r²SCAN gives Zr3Rh in I-42m an elongation of the Wulff shape of 1.02, a flatness of the equilibrium crystal shape of 1, a largest {hkl} Wulff area fraction of 20 %, an area-averaged γ of the equilibrium crystal shape (ECS) of 1.744 J/m2, a formation energy of a 5-nanometer particle of -0.167 eV/atom and a sphericity of the equilibrium crystal shape of 0.98.
r2SCAN+rVV10 predicts that tetragonal ordered Hg0.8Cd0.2Te0.2Se0.8 in I-4m2 has an elongation of the Wulff shape of 1, a flatness of the equilibrium crystal shape of 1.373, a largest {hkl} Wulff area fraction of 42 %, an area-averaged γ of the equilibrium crystal shape (ECS) of 0.30 J/m2, a formation energy of a 5-nanometer particle of -0.232 eV/atom and a sphericity of the equilibrium crystal shape of 0.90.
r2SCAN+rVV10 gives trigonal CsV2Br6 in P-31m an elongation of the Wulff shape of 1, a flatness of the equilibrium crystal shape of 1.24, an area-averaged γ of the equilibrium crystal shape (ECS) of 0.22 J/m2, a formation energy of a 5-nanometer particle of -1.335 eV/atom and a sphericity of the equilibrium crystal shape of 0.911.
r2SCAN+rVV10 predicts that monoclinic sodium indium tungstate in P2/c has an elongation of the Wulff shape of 1.33, a flatness of the equilibrium crystal shape of 1.13, a largest {hkl} Wulff area fraction of 20 %, an area-averaged γ of the equilibrium crystal shape (ECS) of 0.81 J/m2, a formation energy of a 5-nanometer particle of -2.221 eV/atom and a sphericity of the equilibrium crystal shape of 0.92.
r²SCAN predicts that tetragonal YIrSi3 in I4mm has an elongation of the Wulff shape of 1.2, a flatness of the equilibrium crystal shape of 1, a largest {hkl} Wulff area fraction of 23 %, an area-averaged γ of the equilibrium crystal shape (ECS) of 1.43 J/m2, a formation energy of a 5-nanometer particle of -0.638 eV/atom and a sphericity of the equilibrium crystal shape of 0.96.
r²SCAN predicts that cubic tetranickel nitride in Pm-3m has an elongation of the Wulff shape of 1, a flatness of the equilibrium crystal shape of 1, an area-averaged γ of the equilibrium crystal shape (ECS) of 1.83 J/m2, a formation energy of a 5-nanometer particle of 0.232 eV/atom and a sphericity of the equilibrium crystal shape of 0.96.
r2SCAN+rVV10 gives monoclinic Ba5In2O2 in C2/m an elongation of the Wulff shape of 1.08, a flatness of the equilibrium crystal shape of 1.172, a largest {hkl} Wulff area fraction of 31 %, an area-averaged γ of the equilibrium crystal shape (ECS) of 0.52 J/m2, a formation energy of a 5-nanometer particle of -1.358 eV/atom and a sphericity of the equilibrium crystal shape of 0.93.
r²SCAN gives cubic thorium dodecaboride in Fm-3m an elongation of the Wulff shape of 1, a flatness of the equilibrium crystal shape of 1, an area-averaged γ of the equilibrium crystal shape (ECS) of 2.71 J/m2, a formation energy of a 5-nanometer particle of -0.084 eV/atom, a sphericity of the equilibrium crystal shape of 0.99 and an A({100})/A_total from the Wulff construction of 0.0 %.
r²SCAN predicts that SmFe6Ga6 in Immm has an elongation of the Wulff shape of 1.019, a flatness of the equilibrium crystal shape of 1.01, a largest {hkl} Wulff area fraction of 21 %, an area-averaged γ of the equilibrium crystal shape (ECS) of 1.67 J/m2, a formation energy of a 5-nanometer particle of -0.075 eV/atom and a sphericity of the equilibrium crystal shape of 0.95.
r2SCAN+rVV10 predicts that hexagonal aluminum monoselenide in P6_3/mmc has an elongation of the Wulff shape of 1, a flatness of the equilibrium crystal shape of 5.52, a largest {hkl} Wulff area fraction of 75 %, an area-averaged γ of the equilibrium crystal shape (ECS) of 0.28 J/m2, a formation energy of a 5-nanometer particle of -0.731 eV/atom and a sphericity of the equilibrium crystal shape of 0.59.
r²SCAN predicts that ScHf3N2 in P-3m1 has an elongation of the Wulff shape of 1.06, a flatness of the equilibrium crystal shape of 1, an area-averaged γ of the equilibrium crystal shape (ECS) of 1.701 J/m2, a formation energy of a 5-nanometer particle of -1.115 eV/atom and a sphericity of the equilibrium crystal shape of 0.88.
r2SCAN+rVV10 predicts that SnSb3 in R-3m has an elongation of the Wulff shape of 1, a flatness of the equilibrium crystal shape of 1.214, a largest {hkl} Wulff area fraction of 44 %, an area-averaged γ of the equilibrium crystal shape (ECS) of 0.45 J/m2, a formation energy of a 5-nanometer particle of 0.106 eV/atom and a sphericity of the equilibrium crystal shape of 0.92.
r²SCAN predicts that tetragonal ZrNi4As2 in P4_2/mnm has an elongation of the Wulff shape of 1, a flatness of the equilibrium crystal shape of 1.02, an area-averaged γ of the equilibrium crystal shape (ECS) of 1.57 J/m2, a formation energy of a 5-nanometer particle of -0.408 eV/atom and a sphericity of the equilibrium crystal shape of 0.95.
r2SCAN+rVV10 predicts that chalcopyrite lithium indium telluride has an elongation of the Wulff shape of 1.12, a flatness of the equilibrium crystal shape of 1, a largest {hkl} Wulff area fraction of 45 %, an area-averaged γ of the equilibrium crystal shape (ECS) of 0.446 J/m2, a formation energy of a 5-nanometer particle of -0.629 eV/atom and a sphericity of the equilibrium crystal shape of 0.93.
r²SCAN predicts that rhombohedral Y2Fe2Co15 in R-3m has an elongation of the Wulff shape of 1.03, a flatness of the equilibrium crystal shape of 1, a largest {hkl} Wulff area fraction of 28 %, an area-averaged γ of the equilibrium crystal shape (ECS) of 2.16 J/m2, a formation energy of a 5-nanometer particle of 0.120 eV/atom and a sphericity of the equilibrium crystal shape of 0.97.
r2SCAN+rVV10 predicts that tetragonal La5PS4 in I4/mmm has an elongation of the Wulff shape of 1, a flatness of the equilibrium crystal shape of 1.07, an area-averaged γ of the equilibrium crystal shape (ECS) of 0.81 J/m2, a formation energy of a 5-nanometer particle of -2.163 eV/atom, a sphericity of the equilibrium crystal shape of 0.81 and an A({001})/A_total from the Wulff construction of 34.9 %.
r²SCAN gives orthorhombic titanium diphosphide in Pnma an elongation of the Wulff shape of 1.06, a flatness of the equilibrium crystal shape of 1.02, a largest {hkl} Wulff area fraction of 23.8 %, an area-averaged γ of the equilibrium crystal shape (ECS) of 1.17 J/m2, a formation energy of a 5-nanometer particle of -0.754 eV/atom and a sphericity of the equilibrium crystal shape of 0.95.
r2SCAN+rVV10 predicts that tetragonal calcium monohydride in P4/nmm has an elongation of the Wulff shape of 1, a flatness of the equilibrium crystal shape of 1.01, an area-averaged γ of the equilibrium crystal shape (ECS) of 0.56 J/m2 and a formation energy of a 5-nanometer particle of -0.396 eV/atom.
r²SCAN predicts that Ruddlesden–Popper Ca3Mn2O7 in Cmc2_1 has an elongation of the Wulff shape of 1.056, a largest {hkl} Wulff area fraction of 40 % and an area-averaged γ of the equilibrium crystal shape (ECS) of 1.16 J/m2.
r2SCAN+rVV10 predicts that Y3Sb2Se in Immm has an elongation of the Wulff shape of 1.02, a flatness of the equilibrium crystal shape of 1, a largest {hkl} Wulff area fraction of 67 %, an area-averaged γ of the equilibrium crystal shape (ECS) of 0.72 J/m2, a formation energy of a 5-nanometer particle of -1.450 eV/atom and a sphericity of the equilibrium crystal shape of 0.81.
r²SCAN predicts that rock-salt ZrN in Fm-3m has an elongation of the Wulff shape of 1, a flatness of the equilibrium crystal shape of 1, a largest {hkl} Wulff area fraction of 93 %, an area-averaged γ of the equilibrium crystal shape (ECS) of 1.624 J/m2, a formation energy of a 5-nanometer particle of -1.759 eV/atom and a sphericity of the equilibrium crystal shape of 0.82.
r2SCAN+rVV10 predicts that triclinic Sr2Sc2(B2O5)(BO3)2 in P-1 has an elongation of the Wulff shape of 1.2, a flatness of the equilibrium crystal shape of 1.492, a largest {hkl} Wulff area fraction of 25 %, an area-averaged γ of the equilibrium crystal shape (ECS) of 1.02 J/m2, a formation energy of a 5-nanometer particle of -3.114 eV/atom and a sphericity of the equilibrium crystal shape of 0.88.
r2SCAN+rVV10 gives In2Se in P-3m1 an elongation of the Wulff shape of 1.07, a flatness of the equilibrium crystal shape of 1, an area-averaged γ of the equilibrium crystal shape (ECS) of 0.38 J/m2, a formation energy of a 5-nanometer particle of -0.308 eV/atom and a sphericity of the equilibrium crystal shape of 0.96.
r2SCAN+rVV10 predicts that orthorhombic YVO3 in Pnma has an elongation of the Wulff shape of 1.022, a flatness of the equilibrium crystal shape of 1.05, an area-averaged γ of the equilibrium crystal shape (ECS) of 1.77 J/m2, a formation energy of a 5-nanometer particle of -3.208 eV/atom and a sphericity of the equilibrium crystal shape of 0.94.